Calculated properties

Calculations on Sb-substituted θ-CuAl₂(001) (Al-terminated, one Al → Sb, site depth 4.7 Å) with BEEF-vdW on rescaled rev-vdW-DF2 geometries (remark: the same calculation in rev-vdW-DF2 missed its lab check on pure metals) yield a formation energy of substitutional Sb at the Al site relative to SbH₃(g) − 3/2 H₂(g) and Al(s) of -0.38 eV.

Calculations on substitutional Mg on the W site in amorphous WN (unweighted average over sites) with r²SCAN (remark: not checked against measurements; a learned potential made the glass) yield a substitutional energy with respect to bulk magnesium and bulk tungsten of -0.93 eV.

With r²SCAN+rVV10 on rescaled rev-vdW-DF2 geometries, we obtain for substitutional Al at a top-layer Co site of the Co/Si-terminated CoSi₂(110) surface (remark: the same calculation in rev-vdW-DF2 missed its lab check on pure metals) an E_f(Al_Co) vs. solid Al and FM bulk Co of 0.49 eV and a segregation energy ΔE_seg referenced to a like site 3.8 Å beneath the surface (negative values favour this site) of -1.85 eV.

With RPBE on rescaled rev-vdW-DF2 geometries, we obtain for Ru substituting for one Si atom at a depth of 5.1 Å in Si-terminated PtSi(011) (b < a < c setting, Ru relaxes off-site) (remark: the same calculation in rev-vdW-DF2 missed its lab check on pure metals) a substitutional energy of Ru at the Si site (μ_Ru and μ_Si from the pure solids) of 2.33 eV.

With BEEF-vdW on rescaled rev-vdW-DF2 geometries, we obtain for C in place of one Ir atom in the top plane of the stepped Ir(211) surface (C relaxes off the site) (remark: the same calculation in rev-vdW-DF2 missed its lab check on pure metals) a substitution energy E_subst with CH₄ gas minus 2 H₂ as the C source and solid Ir as the Ir sink of 1.80 eV and a segregation energy ΔE_seg referenced to a like site 4.6 Å beneath the surface (negative values favour this site) of -2.45 eV.

Calculations on stepped Ru(101̄5) with one top-plane Ru atom replaced by As with RPBE on rescaled rev-vdW-DF2 geometries (remark: the same calculation in rev-vdW-DF2 missed its lab check on pure metals) yield a formation energy of substitutional As at the Ru site relative to AsH₃(g) − 3/2 H₂(g) and Ru(s) of -2.61 eV and a segregation energy ΔE_seg referenced to a like site 3.9 Å beneath the surface (negative values favour this site) of -3.06 eV.

With rev-vdW-DF2, we obtain for one iridium atom incorporated on the nickel sublattice of NiAl at 2.1 Å below the Al/Ni-terminated (110) face (remark: this method missed its lab check on pure metals) an E_f(Ir_Ni) vs. solid Ir and FM bulk Ni of -0.40 eV and a segregation energy ΔE_seg referenced to a like site 4.2 Å beneath the surface (negative values favour this site) of -0.02 eV.

Calculations on substitutional Au on the Ta site in amorphous Ta₅₀C₂₅N₂₅ (unweighted average over sites) with RPBE on r²SCAN geometries (remark: not checked against measurements; a learned potential made the glass) yield a substitutional energy with respect to bulk gold and bulk tantalum of 2.54 eV.